DFT results

compound  symmetry  case  functional  remark  result  observed
Rb2SbF5  Cmcm  Pb substituting for Sb, 1 in 4  HSE06  -  length of lattice vector a 6.539 Å; lattice parameter b 14.41 Å; c-axis length 6.861 Å; doped-site bond distance d_avg, averaged over the 5 nearest neighbours 2.153 Å; volume change per atom 0.603 %  -
CuAl2-type FeSn₂  -  Re_Fe, 1-in-8 replacement  r²SCAN  not the ground state  length of lattice vector a 6.622 Å; c-axis length 5.324 Å; doped-site bond distance d_avg, averaged over the 10 nearest neighbours 2.801 Å; volume change per atom 0.663 %  -
Ta₂NbMoSe₈  P6̄m2, hexagonal  -  r²SCAN+D3(BJ)  -  length of lattice vector a 3.414 Å; c-axis length 25.90 Å  -
Co23B6  Fm-3m  Cu substituting for Co (next to 12 Co), 1 in 23  GGA-PBEsol  -  length of lattice vector a 10.29 Å; doped-site bond distance d_avg, averaged over the 12 nearest neighbours 2.474 Å; volume change per atom 0.254 %  -
H2PbAlO2F3  P-1  N substituting for O (3-fold site), 1 in 8  HSE06  -  length of lattice vector a 5.075 Å; lattice parameter b 6.408 Å; c-axis length 6.855 Å; average distance from the dopant atom to the nearest neighboring atom 1.018 Å; volume change per atom 0.617 %  -
Ni₇Ge  P6̄m2, hexagonal  -  r²SCAN  -  length of lattice vector a 4.951 Å; c-axis length 4.074 Å  -
Bi₁₂SnO₂₀  I23, cubic  S_O (3-fold site), 1-in-20 replacement  r²SCAN  -  length of lattice vector a 10.37 Å; doped-site bond distance d_avg, averaged over the 3 nearest neighbours 2.714 Å; volume change per atom 3.023 %  -
Sc15Mo3N17F  P1  -  r²SCAN  -  length of lattice vector a 7.035 Å; lattice parameter b 7.059 Å; c-axis length 8.905 Å  -
gamma-Nb₄N₃  -  Hf_Nb (5-fold site), 1-in-20 replacement  r²SCAN  -  length of lattice vector a 4.403 Å; c-axis length 8.634 Å; doped-site bond distance d_avg, averaged over the 5 nearest neighbours 2.196 Å; volume change per atom 0.541 %  -
Ga₃Al₃As₂Sb₄  Pm, monoclinic  -  r²SCAN  -  length of lattice vector a 7.346 Å; lattice parameter b 4.242 Å; c-axis length 10.37 Å  -
rhombohedral CrCl3  R-3  Cd substituting for Cr, 1 in 8  r²SCAN+rVV10  -  length of lattice vector a 6.023 Å; c-axis length 17.08 Å; doped-site bond distance d_avg, averaged over the 6 nearest neighbours 2.585 Å; volume change per atom 2.064 %  -
L12 TiPd₃  Pm3̄m, cubic  Sb_Ti, 1-in-8 replacement  r²SCAN  -  length of lattice vector a 3.914 Å; doped-site bond distance d_avg, averaged over the 12 nearest neighbours 2.824 Å; volume change per atom 1.248 %  -
SrTaIr  P4/nmm, tetragonal  -  r²SCAN  -  length of lattice vector a 4.522 Å; c-axis length 7.542 Å  -
Mo₃VS₃Se₅  P3m1, trigonal  As_Se (site 4 of 5), 1-in-15 replacement  r²SCAN+D3(BJ)  -  length of lattice vector a 3.260 Å; c-axis length 25.12 Å; doped-site bond distance d_avg, averaged over the 3 nearest neighbours 2.517 Å; volume change per atom -0.470 %  -
Hf₃PtCu₂Zn₃  P6̄2m, hexagonal  -  r²SCAN  -  length of lattice vector a 6.842 Å; c-axis length 3.595 Å  -
Na₂Li₂NpO₅  Cm, monoclinic  Pb_Na (site 1 of 2), 1-in-8 replacement  GGA-PBEsol  -  length of lattice vector a 10.23 Å; lattice parameter b 4.499 Å; c-axis length 7.325 Å; doped-site bond distance d_avg, averaged over the 6 nearest neighbours 2.464 Å; volume change per atom 4.183 %  -
Nb₃Si₅C₈  P3m1, trigonal  Ta_Nb (site 3 of 3), Ta doping level: 16.7%  r²SCAN  -  length of lattice vector a 3.184 Å; c-axis length 21.59 Å; doped-site bond distance d_avg, averaged over the 4 nearest neighbours 2.073 Å; volume change per atom -0.046 %  -
L12 MnPt3  Pm-3m  -  GGA-PBEsol  -  length of lattice vector a 3.872 Å; crystallographic density Dx 18.32 g/cc; avg. NN distance rNN 2.738 Å; average nearest-neighbor distance around Mn (CN = 12) 2.738 Å  a = 3.89 Å (Cu3Au type, X-ray diffraction)
ordered Al₀.₂₅In₀.₂₅Ga₀.₅P₀.₂₅Sb₀.₇₅  Pm, monoclinic  Zn_Ga (next to 2 P and 2 Sb), 1-in-8 replacement  r²SCAN  -  length of lattice vector a 7.400 Å; lattice parameter b 4.263 Å; c-axis length 7.521 Å; doped-site bond distance d_avg, averaged over the 4 nearest neighbours 2.584 Å; volume change per atom -0.770 %  -
Zr₅TaGe₄  P4/m, tetragonal  Si_Ge, 1-in-12 replacement  r²SCAN  -  length of lattice vector a 7.074 Å; c-axis length 3.769 Å; doped-site bond distance d_avg, averaged over the 9 nearest neighbours 2.764 Å; volume change per atom -0.339 %  -
CoNi₃Al₄  Pmmm, orthorhombic  Sn_Al (next to 4 Co and 4 Ni), 1-in-16 replacement  GGA-PBEsol  -  length of lattice vector a 2.853 Å; lattice parameter b 4.074 Å; c-axis length 8.154 Å; doped-site bond distance d_avg, averaged over the 8 nearest neighbours 2.538 Å; volume change per atom 2.021 %  -
zinc-blende ZnO  -  H_O, H doping level: 6.25%  r²SCAN  -  length of lattice vector a 4.570 Å; doped-site bond distance d_avg, averaged over the 4 nearest neighbours 2.021 Å; volume change per atom 0.420 %  -
Zr₂Ru₃In  P4/mmm, tetragonal  Au_Ru (next to 6 Ru and 8 Zr), 1-in-12 replacement  r²SCAN  -  length of lattice vector a 3.281 Å; c-axis length 9.618 Å; doped-site bond distance d_avg, averaged over the 14 nearest neighbours 3.046 Å; volume change per atom 1.352 %  -
Ru₃Sn₇  Im3̄m, cubic  Fe_Sn (7-fold site), 1-in-28 replacement  r²SCAN  -  length of lattice vector a 9.367 Å; doped-site bond distance d_avg, averaged over the 7 nearest neighbours 2.795 Å; volume change per atom -1.187 %  -